Simulation summary

compound  symmetry  case  experimental value  method  result
Hf3ZnO  Cmcm, No. 63  indium atom occupying a zinc lattice site (InZn), 1 out of 6  -  r²SCAN  unit-cell edge length a 3.354 Å; unit cell dimension b 11.12 Å; unit-cell parameter c 8.804 Å; average nearest-neighbor distance at the 8-coordinate dopant site 2.889 Å; lattice volume change on a per-atom basis 1.496 %
NiAs-type titanium monosulfide  -  -  a = 3.299, c = 6.38 Å (NiAs type, 298 K), density 4.46 g/cm³ (hexagonal, theoretical density)  r²SCAN  unit-cell edge length a 3.268 Å; unit-cell parameter c 6.428 Å; ρ 4.466 g/cm³; average distance from each atom to its closest neighbor 2.478 Å; average nearest-neighbor distance around Ti (CN = 6) 2.478 Å
NaPd3Ge2  Imma, No. 74  silver atom occupying a palladium lattice site (AgPd) (site 2 of 2), 1 out of 18  -  r²SCAN  unit-cell edge length a 7.319 Å; unit cell dimension b 10.04 Å; unit-cell parameter c 5.800 Å; average nearest-neighbor distance at the 4-coordinate dopant site 2.616 Å; lattice volume change on a per-atom basis 0.676 %
Zn5STe4  Cm  Sb substituting for Zn (next to 4 Te), 1 in 25  -  r²SCAN  unit-cell edge length a 7.294 Å; unit cell dimension b 21.42 Å; unit-cell parameter c 4.231 Å; average nearest-neighbor distance at the 4-coordinate dopant site 3.031 Å; lattice volume change on a per-atom basis 1.555 %
Au4Al  I4/m, No. 87  -  -  PBEsol  unit-cell edge length a 7.221 Å; unit-cell parameter c 3.170 Å
ordered Ge3.5Si3.5C  P1, No. 1  boron atom occupying a carbon lattice site (BC) (next to 4 Si), 1 out of 4  -  r²SCAN  unit-cell edge length a 3.709 Å; unit cell dimension b 6.518 Å; unit-cell parameter c 12.43 Å; average nearest-neighbor distance at the 4-coordinate dopant site 2.107 Å; lattice volume change on a per-atom basis 0.635 %
SrCu2O3  Cmmm, No. 65  fluorine atom occupying an oxygen lattice site (FO) (3-fold site), doped with 8.33% fluorine  -  r²SCAN  unit-cell edge length a 3.981 Å; unit cell dimension b 11.49 Å; unit-cell parameter c 3.492 Å; average nearest-neighbor distance at the 3-coordinate dopant site 2.073 Å; lattice volume change on a per-atom basis 0.920 %
Ba2WO3F4  Cc, No. 9  phosphorus atom occupying an oxygen lattice site (PO) (site 2 of 3), 1 out of 12  -  HSE06  unit-cell edge length a 11.74 Å; unit cell dimension b 9.572 Å; unit-cell parameter c 7.206 Å; mean nearest-neighbor distance d_NN of the dopant site 2.277 Å; lattice volume change on a per-atom basis 3.261 %